MACE-MPA-0 (machine-learned potential) run on ordered Sn1.5Ge0.5C (space group P3m1) finished: Hill shear modulus = 22.10 GPa, Young's modulus (Voigt–Reuss–Hill average) = 60.77 GPa, elastic stiffness constant C11 = 117.6 GPa, elastic stiffness constant C12 = 62.09 GPa, elastic stiffness constant C13 = 66.21 GPa, elastic stiffness constant C33 = 106.8 GPa
PET-OMat-S (machine-learned potential) run on Cu2AgNi (space group R-3m) finished: Hill shear modulus = 47.13 GPa, Young's modulus (Voigt–Reuss–Hill average) = 126.8 GPa, elastic stiffness constant C11 = 221.3 GPa, elastic stiffness constant C12 = 108.0 GPa, elastic stiffness constant C13 = 87.30 GPa, elastic stiffness constant C33 = 220.5 GPa